DFT results

Compound; System; Functional; Remark; Result
amorphous gallium zinc oxide with an atomic Ga:Zn ratio of 1:2; O atom (neighbours Ga at 1.83 Å (which has 4 O), Zn at 1.94 Å (4 O), Zn at 2.01 Å (4 O)), no defects, quench #6, broadening = 1 eV, energy calibrated to expt. ZnO peak; r2SCAN with a full core hole; "not checked against measurements; a learned potential made the glass"; "O K-edge absorption cross section at the 1st of 4 peaks 1.03 Mb; peak absorption cross section at the oxygen K edge (2nd peak out of 4) 0.92 Mb; maximum cross-section of the 3rd of 4 peaks in the O K-edge absorption spectrum 0.51 Mb; O K-edge XAS intensity at the top of peak 4 of 4 (as a cross section) 0.41 Mb"
a-InGaZnO (In:Ga:Zn = 1:4:1); "O atom (neighbours Zn at 1.93 Å (which has 5 O), Zn at 1.95 Å (4 O), Ga at 2.05 Å (5 O), In at 2.47 Å (4 O); 3.47 Å from the defect) at an O vacancy (charge 0; the missing O was bonded to 1 In, 1 Ga and 1 Zn; nearest metals Ga at 1.5 Å, In at 1.8 Å, Zn at 2.5 Å, Ga at 3.3 Å and Ga at 3.5 Å), smeared by 1 eV, energy axis anchored to the peak position measured for ZnO"; LAK with a full core hole on r2SCAN geometries; "not checked against measurements; a learned potential made the glass"; "O K-edge absorption cross section at the 1st of 3 peaks 1.02 Mb; peak absorption cross section at the oxygen K edge (2nd peak out of 3) 0.78 Mb; maximum cross-section of the 3rd of 3 peaks in the O K-edge absorption spectrum 0.42 Mb"
a-InGaZnO (In:Ga:Zn = 3:1:1); O atom (neighbours Zn at 1.96 Å (which has 3 O), Ga at 1.97 Å (5 O), In at 2.26 Å (6 O), In at 2.28 Å (5 O)), no defects, quench #8, broadening = 1 eV, energy calibrated to expt. ZnO peak; LAK with a full core hole on r2SCAN geometries; "not checked against measurements; a learned potential made the glass"; "O K-edge absorption cross section at the 1st of 2 peaks 1.16 Mb; peak absorption cross section at the oxygen K edge (2nd peak out of 2) 0.73 Mb"
a-InGaZnO (In:Ga:Zn = 1:3:6); "O atom (neighbours Zn at 1.94 Å (which has 3 O), Ga at 1.94 Å (4 O), Ga at 1.97 Å (4 O), Zn at 2.37 Å (4 O); 2.0 Å from the defect) at an O vacancy (charge +2; the missing O was bonded to 2 Ga and 1 Zn; nearest metals Ga at 1.6 Å, Ga at 2.0 Å, Zn at 2.4 Å, Ga at 3.3 Å and Zn at 3.3 Å), smeared by 1 eV, energy axis anchored to the peak position measured for ZnO"; LAK with a full core hole on r2SCAN geometries; "not checked against measurements; a learned potential made the glass; includes a lasting rearrangement of the glass"; "O K-edge absorption cross section at the 1st of 3 peaks 1.16 Mb; peak absorption cross section at the oxygen K edge (2nd peak out of 3) 0.92 Mb; maximum cross-section of the 3rd of 3 peaks in the O K-edge absorption spectrum 0.30 Mb"
amorphous In-Ga-Zn oxide (In:Ga:Zn = 1:2:1); O atom (neighbours Ga at 1.83 Å (which has 5 O), Ga at 1.89 Å (5 O), In at 2.24 Å (6 O)), defect-free, quenched sample 8, 1 eV broadening, energy scale calibrated to ZnO's measured peak; r2SCAN with half a core hole; "not checked against measurements; a learned potential made the glass"; "O K-edge absorption cross section at the 1st of 2 peaks 0.85 Mb; peak absorption cross section at the oxygen K edge (2nd peak out of 2) 1.21 Mb"
amorphous indium gallium oxide with an atomic In:Ga ratio of 1:2; "O atom (of a hydroxyl; neighbours In at 2.22 Å (which has 6 O), In at 2.24 Å (7 O), In at 2.35 Å (6 O); H at 0.984 Å; 0.98 Å from the defect) at interstitial H (charge +1; as a hydroxyl; nearest metals Ga at 2.4 Å, In at 2.6 Å, In at 2.7 Å, In at 2.9 Å and Ga at 3.1 Å), smeared by 1 eV, energy axis anchored to the peak position measured for ZnO"; r2SCAN with half a core hole; "not checked against measurements; a learned potential made the glass"; "O K-edge absorption cross section at the 1st of 3 peaks 0.69 Mb; peak absorption cross section at the oxygen K edge (2nd peak out of 3) 1.43 Mb; maximum cross-section of the 3rd of 3 peaks in the O K-edge absorption spectrum 0.52 Mb"
amorphous gallium zinc oxide with an atomic Ga:Zn ratio of 1:5; "O atom (neighbours Zn at 1.93 Å (which has 4 O), Zn at 1.98 Å (4 O), Zn at 1.99 Å (3 O), Zn at 2.23 Å (4 O); 3.94 Å from the defect) at an O vacancy (charge +2; the missing O was bonded to 4 Zn; nearest metals Zn at 2.0 Å, Zn at 2.2 Å, Zn at 2.6 Å, Zn at 2.9 Å and Zn at 3.3 Å), smeared by 1 eV, energy axis anchored to the peak position measured for ZnO"; LAK with a full core hole on r2SCAN geometries; "not checked against measurements; a learned potential made the glass"; "O K-edge absorption cross section at the 1st of 6 peaks 1.10 Mb; peak absorption cross section at the oxygen K edge (2nd peak out of 6) 0.65 Mb; maximum cross-section of the 3rd of 6 peaks in the O K-edge absorption spectrum 0.61 Mb; O K-edge XAS intensity at the top of peak 4 of 6 (as a cross section) 0.48 Mb; O K-edge XAS intensity at the top of peak 5 of 6 (as a cross section) 0.52 Mb; O K-edge XAS intensity at the top of peak 6 of 6 (as a cross section) 0.48 Mb"
amorphous indium zinc oxide with an atomic In:Zn ratio of 1:3; O atom (neighbours Zn at 2.09 Å (which has 4 O), In at 2.17 Å (6 O), In at 2.26 Å (6 O), In at 2.27 Å (6 O), Zn at 2.34 Å (4 O)), quench 7, defect-free, rearranged to lower energy, 1 eV broadening, energies calibrated to expt. ZnO peak; r2SCAN with a full core hole; "not checked against measurements; a learned potential made the glass"; "O K-edge absorption cross section at the 1st of 3 peaks 1.08 Mb; peak absorption cross section at the oxygen K edge (2nd peak out of 3) 0.75 Mb; maximum cross-section of the 3rd of 3 peaks in the O K-edge absorption spectrum 0.80 Mb"
amorphous gallium zinc oxide with an atomic Ga:Zn ratio of 2:1; O atom (neighbours Ga at 1.85 Å (which has 5 O), Zn at 1.93 Å (4 O), Zn at 2.02 Å (4 O)), no defects, quench #5, broadening = 1 eV, energy calibrated to expt. ZnO peak; r2SCAN with a full core hole; "not checked against measurements; a learned potential made the glass"; "O K-edge absorption cross section at the 1st of 3 peaks 1.20 Mb; peak absorption cross section at the oxygen K edge (2nd peak out of 3) 0.53 Mb; maximum cross-section of the 3rd of 3 peaks in the O K-edge absorption spectrum 0.46 Mb"
amorphous gallium zinc oxide with an atomic Ga:Zn ratio of 1:1; O atom (neighbours Ga at 1.87 Å (which has 4 O), Ga at 1.88 Å (4 O), Zn at 1.99 Å (4 O)), no defects, quench #6, broadening = 1 eV, energy calibrated to expt. ZnO peak; r2SCAN with a full core hole; "not checked against measurements; a learned potential made the glass"; "O K-edge absorption cross section at the 1st of 2 peaks 1.12 Mb; peak absorption cross section at the oxygen K edge (2nd peak out of 2) 1.01 Mb"
amorphous gallium zinc oxide with an atomic Ga:Zn ratio of 5:1; O atom (neighbours Ga at 1.75 Å (which has 4 O), Ga at 1.78 Å (4 O)), no defects, quench #5, broadening = 1 eV, energy calibrated to expt. ZnO peak; r2SCAN with half a core hole; "not checked against measurements; a learned potential made the glass"; "O K-edge absorption cross section at the 1st of 5 peaks 0.85 Mb; peak absorption cross section at the oxygen K edge (2nd peak out of 5) 1.18 Mb; maximum cross-section of the 3rd of 5 peaks in the O K-edge absorption spectrum 0.69 Mb; O K-edge XAS intensity at the top of peak 4 of 5 (as a cross section) 0.58 Mb; O K-edge XAS intensity at the top of peak 5 of 5 (as a cross section) 0.48 Mb"
InGaZnO4 (amorphous, low density, 5.24 g/cm³); "O atom (neighbours Zn at 1.95 Å (which has 4 O), Zn at 1.96 Å (3 O), Zn at 2.05 Å (3 O), In at 2.13 Å (5 O); 3.35 Å from the defect) at an O vacancy (charge 0; the missing O was bonded to 1 In and 2 Zn; nearest metals Zn at 1.6 Å, In at 1.8 Å, Zn at 2.1 Å, Zn at 3.8 Å and In at 4.0 Å), smeared by 1 eV, energy axis anchored to the peak position measured for ZnO"; r2SCAN with half a core hole; "not checked against measurements; a learned potential made the glass"; "O K-edge absorption cross section at the 1st of 4 peaks 1.05 Mb; peak absorption cross section at the oxygen K edge (2nd peak out of 4) 0.78 Mb; maximum cross-section of the 3rd of 4 peaks in the O K-edge absorption spectrum 0.84 Mb; O K-edge XAS intensity at the top of peak 4 of 4 (as a cross section) 0.59 Mb"
amorphous In-Ga-Zn oxide (In:Ga:Zn = 2:1:3); O atom (neighbours Ga at 1.86 Å (which has 4 O), Zn at 1.96 Å (4 O), Zn at 2.05 Å (4 O), In at 2.26 Å (6 O)), defect-free, quenched sample 3, 1 eV broadening, energy scale calibrated to ZnO's measured peak; r2SCAN with half a core hole; "not checked against measurements; a learned potential made the glass"; "O K-edge absorption cross section at the 1st of 2 peaks 1.11 Mb; peak absorption cross section at the oxygen K edge (2nd peak out of 2) 1.17 Mb"
amorphous indium gallium oxide with an atomic In:Ga ratio of 2:1; O atom (neighbours Ga at 1.99 Å (which has 5 O), In at 2.09 Å (4 O), In at 2.15 Å (5 O), In at 2.65 Å (6 O)), quench 4, defect-free, rearranged to lower energy, 1 eV broadening, energies calibrated to expt. ZnO peak; r2SCAN with half a core hole; "not checked against measurements; a learned potential made the glass"; "O K-edge absorption cross section at the 1st of 3 peaks 0.76 Mb; peak absorption cross section at the oxygen K edge (2nd peak out of 3) 0.68 Mb; maximum cross-section of the 3rd of 3 peaks in the O K-edge absorption spectrum 1.06 Mb"
a-InGaZnO (In:Ga:Zn = 2:3:1); "O atom (neighbours Ga at 1.87 Å (which has 4 O), Zn at 1.89 Å (4 O), In at 2.15 Å (6 O), In at 2.20 Å (6 O); 3.97 Å from the defect) at an O vacancy (charge 0; the missing O was bonded to 1 In and 2 Ga; nearest metals In at 1.3 Å, Ga at 1.8 Å, Ga at 2.4 Å, In at 3.3 Å and Zn at 3.5 Å), smeared by 1 eV, energy axis anchored to the peak position measured for ZnO"; r2SCAN with a full core hole; "not checked against measurements; a learned potential made the glass"; "O K-edge absorption cross section at the 1st of 3 peaks 0.96 Mb; peak absorption cross section at the oxygen K edge (2nd peak out of 3) 0.96 Mb; maximum cross-section of the 3rd of 3 peaks in the O K-edge absorption spectrum 0.77 Mb"
a-InGaZnO (In:Ga:Zn = 3:2:1); "O atom (of a hydroxyl; neighbours In at 2.07 Å (which has 5 O), In at 2.14 Å (6 O); H at 0.976 Å; 0.98 Å from the defect) at interstitial H (charge +1; as a hydroxyl; nearest metals In at 2.6 Å, Ga at 2.6 Å, In at 2.8 Å, In at 3.1 Å and In at 3.1 Å), smeared by 1 eV, energy axis anchored to the peak position measured for ZnO"; r2SCAN with a full core hole; "not checked against measurements; a learned potential made the glass; includes a lasting rearrangement of the glass"; "O K-edge absorption cross section at the 1st of 2 peaks 1.29 Mb; peak absorption cross section at the oxygen K edge (2nd peak out of 2) 0.46 Mb"
a-InGaZnO (In:Ga:Zn = 2:1:2); O atom (neighbours Ga at 1.89 Å (which has 5 O), Ga at 1.92 Å (5 O), In at 2.17 Å (5 O)), no defects, quench #6, broadening = 1 eV, energy calibrated to expt. ZnO peak; LAK with a full core hole on r2SCAN geometries; "not checked against measurements; a learned potential made the glass"; "O K-edge absorption cross section at the 1st of 3 peaks 1.00 Mb; peak absorption cross section at the oxygen K edge (2nd peak out of 3) 0.69 Mb; maximum cross-section of the 3rd of 3 peaks in the O K-edge absorption spectrum 0.45 Mb"
a-InGaZnO (In:Ga:Zn = 2:1:1); O atom (neighbours Ga at 1.80 Å (which has 4 O), Zn at 2.07 Å (5 O), In at 2.12 Å (5 O)), no defects, quench #6, broadening = 1 eV, energy calibrated to expt. ZnO peak; r2SCAN with a full core hole; "not checked against measurements; a learned potential made the glass"; "O K-edge absorption cross section at the 1st of 2 peaks 1.23 Mb; peak absorption cross section at the oxygen K edge (2nd peak out of 2) 0.74 Mb"
amorphous indium zinc oxide with an atomic In:Zn ratio of 5:1; O atom (neighbours In at 2.10 Å (which has 6 O), In at 2.19 Å (5 O), In at 2.21 Å (5 O), In at 2.27 Å (6 O)), no defects, quench #7, broadening = 1 eV, energy calibrated to expt. ZnO peak; LAK with a full core hole on r2SCAN geometries; "not checked against measurements; a learned potential made the glass"; "O K-edge absorption cross section at the 1st of 4 peaks 1.03 Mb; peak absorption cross section at the oxygen K edge (2nd peak out of 4) 0.55 Mb; maximum cross-section of the 3rd of 4 peaks in the O K-edge absorption spectrum 0.76 Mb; O K-edge XAS intensity at the top of peak 4 of 4 (as a cross section) 0.51 Mb"
amorphous indium gallium oxide with an atomic In:Ga ratio of 1:5; O atom (neighbours Ga at 1.84 Å (which has 4 O), Ga at 1.87 Å (5 O), In at 2.39 Å (6 O)), no defects, quench #2, broadening = 1 eV, energy calibrated to expt. ZnO peak; r2SCAN with half a core hole; "not checked against measurements; a learned potential made the glass"; "O K-edge absorption cross section at the 1st of 2 peaks 1.03 Mb; peak absorption cross section at the oxygen K edge (2nd peak out of 2) 1.28 Mb"
amorphous indium gallium oxide with an atomic In:Ga ratio of 1:1; "O atom (neighbours Ga at 1.87 Å (which has 5 O), In at 2.09 Å (5 O), In at 2.12 Å (5 O); 2.28 Å from the defect) at an O vacancy (charge +2; the missing O was bonded to 2 In and 2 Ga; nearest metals Ga at 2.0 Å, Ga at 2.1 Å, In at 2.4 Å, In at 2.5 Å and Ga at 3.2 Å), smeared by 1 eV, energy axis anchored to the peak position measured for ZnO"; r2SCAN with a full core hole; "not checked against measurements; a learned potential made the glass"; "O K-edge absorption cross section at the 1st of 2 peaks 1.21 Mb; peak absorption cross section at the oxygen K edge (2nd peak out of 2) 0.67 Mb"
amorphous In-Ga-Zn oxide (In:Ga:Zn = 4:2:3); "O atom (neighbours Ga at 1.92 Å (which has 4 O), Zn at 1.94 Å (4 O), Ga at 1.98 Å (5 O), In at 2.63 Å (5 O); 3.35 Å from the defect) at an O vacancy (charge 0; the missing O was bonded to 2 In and 1 Ga; nearest metals Ga at 1.4 Å, In at 1.8 Å, In at 2.3 Å, Zn at 2.7 Å and Zn at 3.4 Å), 1 eV broadening, energy scale calibrated to ZnO's measured peak"; r2SCAN with half a core hole; "not checked against measurements; a learned potential made the glass"; "O K-edge absorption cross section at the 1st of 2 peaks 1.17 Mb; peak absorption cross section at the oxygen K edge (2nd peak out of 2) 1.01 Mb"
amorphous indium zinc oxide with an atomic In:Zn ratio of 1:5; "O atom (neighbours Zn at 1.95 Å (which has 4 O), Zn at 2.04 Å (5 O), Zn at 2.05 Å (4 O), Zn at 2.11 Å (4 O); 1.92 Å from the defect) at an O vacancy (charge +2; the missing O was bonded to 4 Zn; nearest metals Zn at 1.9 Å, Zn at 2.0 Å, Zn at 2.1 Å, Zn at 2.5 Å and Zn at 2.9 Å), smeared by 1 eV, energy axis anchored to the peak position measured for ZnO"; LAK with a full core hole on r2SCAN geometries; "not checked against measurements; a learned potential made the glass"; "O K-edge absorption cross section at the 1st of 2 peaks 1.19 Mb; peak absorption cross section at the oxygen K edge (2nd peak out of 2) 0.41 Mb"
amorphous indium zinc oxide with an atomic In:Zn ratio of 2:1; O atom (neighbours Zn at 2.04 Å (which has 4 O), In at 2.14 Å (6 O), In at 2.15 Å (5 O), In at 2.17 Å (5 O)), no defects, quench #5, broadening = 1 eV, energy calibrated to expt. ZnO peak; r2SCAN with a full core hole; "not checked against measurements; a learned potential made the glass"; "O K-edge absorption cross section at the 1st of 3 peaks 0.89 Mb; peak absorption cross section at the oxygen K edge (2nd peak out of 3) 0.77 Mb; maximum cross-section of the 3rd of 3 peaks in the O K-edge absorption spectrum 0.79 Mb"
In2O3 in the amorphous phase; O atom (neighbours In at 2.01 Å (which has 6 O), In at 2.05 Å (6 O), In at 2.11 Å (6 O)), no defects, quench #7, broadening = 1 eV, energy calibrated to expt. ZnO peak; r2SCAN with half a core hole; "not checked against measurements; a learned potential made the glass"; "O K-edge absorption cross section at the 1st of 2 peaks 0.89 Mb; peak absorption cross section at the oxygen K edge (2nd peak out of 2) 1.12 Mb"
a-InGaZnO (In:Ga:Zn = 1:1:2); O atom (neighbours Ga at 1.87 Å (which has 4 O), Zn at 1.90 Å (3 O), Zn at 2.00 Å (4 O), Zn at 2.38 Å (4 O)), no defects, quench #5, broadening = 1 eV, energy calibrated to expt. ZnO peak; LAK with a full core hole on r2SCAN geometries; "not checked against measurements; a learned potential made the glass"; "O K-edge absorption cross section at the 1st of 2 peaks 1.38 Mb; peak absorption cross section at the oxygen K edge (2nd peak out of 2) 0.42 Mb"
amorphous In-Ga oxide (In:Ga = 3:1); "O atom (neighbours Ga at 1.85 Å (which has 4 O), In at 2.14 Å (5 O), In at 2.18 Å (5 O); 2.61 Å from the defect) at an O vacancy (charge 0; the missing O was bonded to 3 In and 1 Ga; nearest metals In at 1.5 Å, In at 2.4 Å, Ga at 2.5 Å, In at 2.6 Å and In at 2.8 Å), 1 eV broadening, energy scale calibrated to ZnO's measured peak"; LAK with a full core hole on r2SCAN geometries; "not checked against measurements; a learned potential made the glass; it may ionize in a larger cell; includes a lasting rearrangement of the glass"; "O K-edge absorption cross section at the 1st of 3 peaks 0.99 Mb; peak absorption cross section at the oxygen K edge (2nd peak out of 3) 0.81 Mb; maximum cross-section of the 3rd of 3 peaks in the O K-edge absorption spectrum 0.44 Mb"
a-InGaZnO (In:Ga:Zn = 3:1:2); O atom (neighbours Zn at 1.91 Å (which has 4 O), In at 2.04 Å (5 O), In at 2.11 Å (5 O)), no defects, quench #5, broadening = 1 eV, energy calibrated to expt. ZnO peak; LAK with a full core hole on r2SCAN geometries; "not checked against measurements; a learned potential made the glass"; "O K-edge absorption cross section at the 1st of 3 peaks 0.93 Mb; peak absorption cross section at the oxygen K edge (2nd peak out of 3) 0.81 Mb; maximum cross-section of the 3rd of 3 peaks in the O K-edge absorption spectrum 0.58 Mb"
amorphous In-Ga-Zn oxide (In:Ga:Zn = 1:1:4); O atom (neighbours Ga at 1.89 Å (which has 4 O), Zn at 1.95 Å (4 O), Zn at 2.12 Å (5 O), Zn at 2.17 Å (4 O)), defect-free, quenched sample 5, 1 eV broadening, energy scale calibrated to ZnO's measured peak; LAK with a full core hole on r2SCAN geometries; "not checked against measurements; a learned potential made the glass"; "O K-edge absorption cross section at the 1st of 2 peaks 1.16 Mb; peak absorption cross section at the oxygen K edge (2nd peak out of 2) 1.12 Mb"